DFT results

## wolframite-type scandium orthotantalate (space group P2/c)
r²SCAN+D3(BJ)-ATM results
theoretical widest gap near the Fermi level: 4.689 eV
theoretical gap between filled and empty levels: 4.689 eV

## GdMnGe2O7 (space group Cmme), neutral Gd-on-Mn antisite, 44-atom cell
hybrid DFT (HSE06) results
theoretical widest gap near the Fermi level: 3.656 eV
theoretical gap between filled and empty levels: 3.656 eV
net spin moment of the cell: 47 μB
largest spin moment on one atom: 6.943 μB

## AsP, neutral phosphorus vacancy in a sheet, periodic cell with 32 atoms
hybrid DFT (HSE06) results
remark: doubtful: a missing or small moment may come from starting with too little spin, or none
theoretical widest gap near the Fermi level: 1.006 eV
theoretical gap between filled and empty levels: 0.000 eV

## Be2Cl3I (space group Cm)
DFT (r2SCAN) results
theoretical widest gap near the Fermi level: 6.091 eV
theoretical gap between filled and empty levels: 6.091 eV

## LiNbO3-type zinc metatitanate
vdW-DF2 results
theoretical widest gap near the Fermi level: 2.956 eV
theoretical gap between filled and empty levels: 2.956 eV
experiment: ZnTiO3 (R-3): band gap 3.06 eV

## Li2NbO6Ta (space group P4mm)
GW (G0W0 from r²SCAN) results
theoretical widest gap near the Fermi level: 3.760 eV
theoretical gap between filled and empty levels: 3.760 eV

## Cd4Hg2S3Se3 (space group Pmm2)
DFT (r2SCAN) results
theoretical widest gap near the Fermi level: 0.611 eV
theoretical gap between filled and empty levels: 0.611 eV

## strontium dialuminate (space group C2/c)
N12 results
theoretical widest gap near the Fermi level: 4.139 eV
theoretical gap between filled and empty levels: 4.139 eV
experiment: SrAl4O7 (C2/c): optical gap 5.11 eV (powder, doped with 15% Dy3+, combustion synthesis, UV absorption)

## VSe2, I substituting for Se in a sheet, 12.5% I
HISS results
remark: doubtful
theoretical widest gap near the Fermi level: 1.213 eV

## Pb5SnS6 (space group C2/m), neutral Sn interstitial, 36-atom cell
DD-RSH-CAM results
theoretical widest gap near the Fermi level: 0.357 eV
theoretical gap between filled and empty levels: 0.357 eV

## AuLaS2 (space group Pc)
GW (G0W0 from r²SCAN) results
theoretical widest gap near the Fermi level: 2.709 eV
theoretical gap between filled and empty levels: 2.709 eV

## GeSb2Te4 (space group R3m), Si substituting for Te (next to 6 Sb), 1 in 28
hybrid DFT (HSE06) results
remark: doubtful
theoretical widest gap near the Fermi level: 0.384 eV

## MgHgTe2 (space group C2/c)
N12 results
theoretical widest gap near the Fermi level: 1.407 eV
theoretical gap between filled and empty levels: 1.407 eV

## C3GeSi3Sn (space group C2), neutral carbon vacancy (site 4 of 4), periodic cell with 32 atoms
hybrid DFT (HSE06) results
theoretical widest gap near the Fermi level: 0.454 eV
theoretical gap between filled and empty levels: 0.454 eV

## Ag2GaS4Sc (space group I-4), substitutional mercury impurity at the gallium site, substituted fraction x = 1/5
DFT (LDA) results
theoretical widest gap near the Fermi level: 1.578 eV
theoretical gap between filled and empty levels: 0.000 eV

## Zn7S6Te (space group Cm), neutral S vacancy (site 1 of 6), 42-atom cell
revPBE0 results
remark: doubtful: the step to a band edge, which was taken from another method's bands, may not hold here
theoretical widest gap near the Fermi level: 2.792 eV
theoretical gap between filled and empty levels: 2.792 eV

## Al3As6Ga4Sb (space group Cm)
r²SCAN+D3(BJ) results
theoretical widest gap near the Fermi level: 0.426 eV
theoretical gap between filled and empty levels: 0.426 eV

## HgNa2Se4Sn (space group I-4), substitutional gallium impurity at the mercury site, substituted fraction x = 1/4
DFT (r2SCAN) results
theoretical widest gap near the Fermi level: 1.447 eV
theoretical gap between filled and empty levels: 0.000 eV

## strontium zirconium selenide (space group Pnma)
DFT (r2SCAN) results
theoretical widest gap near the Fermi level: 0.482 eV
theoretical gap between filled and empty levels: 0.482 eV

## AlGaSSe2 (space group Cc)
hybrid DFT (HSE06) results
theoretical widest gap near the Fermi level: 3.232 eV
theoretical gap between filled and empty levels: 3.232 eV

## ClH2LuO2 (space group P21/m), neutral lutetium vacancy, periodic cell with 24 atoms
DD-PBE0 results
theoretical widest gap near the Fermi level: 3.888 eV
theoretical gap between filled and empty levels: 2.574 eV
net spin moment of the cell: 3 μB
largest spin moment on one atom: 1.020 μB

## Ga5InP3Sb3 (space group P1)
hybrid DFT (HSE06) results
theoretical widest gap near the Fermi level: 0.358 eV
theoretical gap between filled and empty levels: 0.358 eV

## HgZn3Se4 (space group Pmn21), Cd substituting for Zn (site 2 of 2), 16.7% Cd
DFT (PBEsol) results
theoretical widest gap near the Fermi level: 0.498 eV
theoretical gap between filled and empty levels: 0.498 eV

## YVO4 (space group I41/amd), Zn substituting for V, 1 in 8
DFT (r2SCAN) results
theoretical widest gap near the Fermi level: 2.521 eV
theoretical gap between filled and empty levels: 0.000 eV
experiment: undoped YVO4 (I41/amd): optical gap 4.0 eV (absorption edge, approximate)